DFT results

* SiCl2_ads on rhodium (100): rev-vdW-DF2 (remark: some starts fell apart, so it may be short-lived) shortest bond from adsorbate Cl to surface Rh 2.53 Å, shortest bond from adsorbate Si to surface Rh 2.28 Å, longest Cl-Si bond length within the adsorbate 2.28 Å
* reaction Mo(CH2CHCH2)Cp(CO)2* → MoCp(CO)2* + CH2CHCH2* on Mo(110) precovered with 11.4 O per nm², slab cell with a surface area of 1.75 nm²: harmonic transition-state theory on rev-vdW-DF2 (remark: this method missed its lab check on clean surfaces' barriers; the layer has a lower arrangement that the search missed; the layer rearranges into a higher form than its reference, and a lower one may exist; may be too fast, as any rise to the separated fragments isn't counted) log10 of the reaction probability per collision from the gas (300 °C, if the layer doesn't block it) 0.0
* third transition state in the aqueous cleavage of the Si-O bond of SiF3-OSn(OH)3 (a cluster model of a silicate of Sn) by acid hydrolysis with H3O⁺, 3 further explicit waters, etchant at 1 mol/L, associative path; at this point: Si-O breaks: B3LYP-D4/C-PCM Si-O distance (bond to the leaving group) 2.491 Å, magnitude of the imaginary frequency 51 cm-1
* H_i near the HfO2/GaN(0001) interface, 0.1 Å into the GaN from interface 2, the N face, (000-1), of GaN against HfO2, bonded to 1 N at charge +1, bonded to 2 Hf at charge -1, Fermi level at the VBM of GaN, against H2 molecules: HSE06 hybrid DFT (remark: one site in one model; the H stays a proton, with its electrons on the stack's own atoms; not checked against measurements) formation energy (charge 0) 1.15 eV
* bare silicon (001) surface with a 2×1 reconstruction, band of the symmetric B-H stretch of BH2 bonded to Si and Sn (one mode per cell) at the reacting site after the step BH3(g) → BH2* + H* (at the two atoms of one dimer (bare Si and bare Sn)), 2.4 nm² per periodic cell: DFT (PBEsol) (remark: not checked against measurements; the product may have lower forms; rough, from few k-points) infrared intensity (per cell, summed over both in-plane directions) 0.0 km/mol
* Mo3Si in Pm-3n, interstitial Ru diffusion: r2SCAN meta-GGA Bader charge of Ru (at the transition state) -1.25 e, magnetic moment of Ru (at the transition state) 0 μB, relaxation volume (at the transition state) 25.0 Å³, shortest Ru-Si distance (at the transition state) 2.10 Å, shortest Ru-Mo distance (at the transition state) 2.25 Å
* hydroxylated wurtzite ZnO(0001), with 5.6 bridging OH per nm², ordered monolayer of the aminosilane C14H16F17NSi (O-H* + R-SiMe2(NMe2) → O-SiMe2R* + HNMe2, R = 1H,1H,2H,2H-perfluorodecyl): rev-vdW-DF2 (remark: this kind of calculation missed its lab check; the polar slab has an unscreened field) packing density with the lowest energy per molecule (out of 2.22 and 2.77) 2.77 molecules/nm²
* non-polar orthorhombic (Pbcn) Hf0.5Zr0.5O2, clamped to the polar phase's (101) plane at +3% biaxial strain, in its own lowest orientation, one quasi-random Hf16Zr16O64 cell: HSE06 on r2SCAN+rVV10 geometries (remark: not checked against measurements) highest filled level relative to the polar Pca21 film's (aligned at the anions) -0.47 eV, lowest empty level relative to the polar Pca21 film's (aligned at the anions) 0.29 eV
* wurtzite GaN in P6_3mc, Sc_Ga–V_Ga pair, charge -2, spin 1/2, about C1 symmetry, nucleus: Ga with 4 N at 1.95 Å, 3.49 Å from the atom with the most spin: DD-PBE0 on HSE06 geometries quadrupole coupling eQVzz/h of ⁶⁹Ga 1.90 MHz, net spin on the atom (in its Voronoi cell) -0.001 electrons
* interstitial H near the SiO2/Si0.75Ge0.25(110) interface, with Si0.75Ge0.25 strained to match Si, 1.3 Å into the amorphous SiO2 from interface 1, bonded to 1 O at charge +1, bonded to 1 Si at charge -1, Fermi level at the VBM of Si0.75Ge0.25, against H2 molecules: HISS (remark: one site in one model; its rebonding leaves an atom further out short of a bond; not checked against measurements) formation energy (charge 0) 1.33 eV, formation energy (charge -1) 1.88 eV
* β-Si3N4(0001) covered with NH2 (6.0 nm⁻²) and NH (6.0 nm⁻²), band of the Si-N stretch of NH2 bonded to Si (mixed with the motion of the slab's own bonds; 4 modes per cell) at the reacting site before the step N-H* + SiMe3(NMe2) → N-SiMe2(NMe2)* + CH4, 1.5 nm² per periodic cell: rev-vdW-DF2 mean length of the stretching bonds 1.741 Å
* reaction Ru(C2H5)Cp(CO)2* → RuCp(CO)2* + C2H5* on Ru(0001) precovered with 5.0 C2H5 per nm², slab cell with a surface area of 1.59 nm²: rev-vdW-DF2 (remark: this method missed its lab check on clean surfaces' barriers; the layer rearranges into a higher form than its reference, and a lower one may exist; the search may have missed a lower arrangement of the layer; any barrier to entering the layer is left out) energy of the transition state relative to the gas-phase reactant -0.33 eV
* quartz-type GeO2, F_O–V_Ge pair, charge 0, spin 1/2, about C1 symmetry, nucleus: O with 2 Ge at 1.74 to 1.75 Å, 2.88 Å from the atom with the most spin: HSE06 hybrid DFT isotropic ¹⁷O hyperfine coupling a -9.66 MHz, axial ¹⁷O hyperfine coupling b (A∥ = a + 2b) -2.60 MHz, quadrupole coupling eQVzz/h of ¹⁷O -7.57 MHz, field-gradient asymmetry η 0.60, net spin on the atom (in its Voronoi cell) 0.014 electrons, net s spin on the atom (in its PAW sphere) 0.001 electrons
* (101)-oriented alpha-cristobalite SiO2 with 4.9 Q3 Si-OH surface sites per nm², band of the symmetric C-H stretch of CH2 bonded to C and O (the higher in wavenumber of 2 such; one mode per cell) at the reacting site after the step O-HfCl3* + glycol → O-HfCl2(OCH2CH2OH)* + HCl (earlier: HfCl4 binds at O-H and loses Cl as HCl), 1.6 nm² per periodic cell: rev-vdW-DF2 (remark: not checked against measurements; the product may have lower forms) infrared intensity (per cell, field normal to the surface) 7.8 km/mol
* polar orthorhombic (Pca21) HfO2 with Sc on 6.25% of the cation sites and H on 3.12% of the anion sites, stress-free, one quasi-random Hf30Sc2O62H2 cell, uniform polarization reversal through the tetragonal structure: HSE06 on r2SCAN+rVV10 geometries (remark: not checked against measurements) switching barrier 74.6 meV per formula unit
* W(110) (clean surface), C atom (bonded to 3 C, and to W of the surface) of intact adsorbed Pt(MeCp)Me3, areal coverage of 0.88 per square nanometer: RPBE ΔSCF on r2SCAN+rVV10 geometries (remark: not checked against measurements; partly dissociated, with a bond stretched by over 18%; at best metastable, as a reacted form is lower) core-level C 1s binding-energy shift (relative to C bonded to 3 C and Pt in gaseous Pt(MeCp)Me3, after adding the adsorbate-free surface's work function) -1.16 eV
* beta-Ga2O3 in C2/m, Si_Ga–Zn_Ga pair, charge +1, at a 4-fold site of Ga, C1 symmetry, local vibrational mode: the 4th highest of 4, mostly of atoms other than the defect's Si: r2SCAN meta-GGA (remark: its lab check passed, but had no case like this; may lie within the host's longitudinal optical band) harmonic wavenumber 820 cm-1, harmonic wavenumber (³⁰Si in place of ²⁸Si at the defect's Si) 818 cm-1
* Ir in Fm-3m, Cr on Ir's site at the 1/2⟨110⟩ 60° dislocation, b = 1/2⟨110⟩, ξ ∥ ⟨110⟩, (111) glide plane, defect repeated periodically every 8.1 Å along the line: r2SCAN on PBEsol geometries (remark: this method missed its lab check in other metals) binding energy to the dislocation (positive if they attract) 0.25 eV
* bare, unpassivated (001) surface of the monoclinic polymorph of HfO2, C atom (in C5HF6O2; bonded to 3 F and C; C-F 1.34 to 1.35 Å, C-C 1.51 Å) of reacted hexafluoroacetylacetone (enol) (split into C5HF6O2 (on Hf and O) and H (on O)), areal coverage of 0.95 per square nanometer: r2SCAN ΔSCF on r2SCAN+rVV10 geometries (remark: its lab check passed, but had no case like this; the surface is metastable, as it has a lower form; other products may be lower) core-level C 1s binding energy (from the vacuum level of the adsorbate-free surface, calibrated to one measured line) 297.01 eV
* amorphous oxide of Ga and Zn in the atomic ratio 1:1, O atom (bonded to 2 Ga and 1 Zn; 3.56 Å from the defect) at an O vacancy (charge +2; the missing O was bonded to 4 Zn; nearest metals Zn at 2.3 Å, Zn at 2.5 Å, Zn at 2.7 Å, Zn at 2.7 Å and Ga at 3.3 Å): LAK on r2SCAN geometries (remark: such values missed their lab check; a learned potential made the glass) quadrupole coupling C_Q of ¹⁷O 5.25 MHz
* homogeneous gas reaction in which PtHF5 and AlH3 swap ligands to yield PtH2F4 and AlH2F: ωB97M-V//ωB97X-D3(BJ) (remark: not checked against measurements; a species has a lower, rearranged form; strong spin-orbit coupling is left out) reaction enthalpy at 298 K -679.0 kJ/mol, Gibbs energy of reaction at 100 °C and 1 bar -684.3 kJ/mol, Gibbs energy of reaction at 200 °C and 1 bar -685.6 kJ/mol, Gibbs energy of reaction at 300 °C and 1 bar -686.9 kJ/mol, Gibbs energy of reaction at 400 °C and 1 bar -688.1 kJ/mol
* CeO2 in Fm-3m, cleavage on the (311) plane, fluorite structure, cleaved between atomic layers 0.82 Å apart, both surfaces O-terminated: PBEsol on rescaled r2SCAN geometries (remark: not checked against measurements; the clean faces are a reconstruction, which may need heat to form) relaxed work of separation (both faces together, in the 1×1 cell) 2.64 J/m²
* clean TiN(100) slab, surface N atom (bonded to 5 Ti, and to C of the adsorbate; level with the adsorbate-free surface's top heavy atom) beside intact adsorbed CF2, areal coverage of 0.86 per square nanometer: RPBE ΔSCF on r2SCAN+rVV10 geometries (remark: its lab check passed, but had no case like this) core-level N 1s binding energy (from the Fermi level, calibrated to one measured line) 397.85 eV, core-level N 1s binding-energy shift (relative to the substrate's own line) 0.63 eV
* GaAs in F-43m, Zn on Ga's site at the perfect screw dislocation, Burgers vector 1/2⟨110⟩, line along ⟨110⟩, core structure: glide set, reconstructed with a double period, one defect per 16.0 Å of line: r2SCAN meta-GGA distance from Zn to its nearest atom (in the bulk, charge -1) 2.43 Å, Löwdin charge of Zn (in the bulk, charge -1) 1.26 e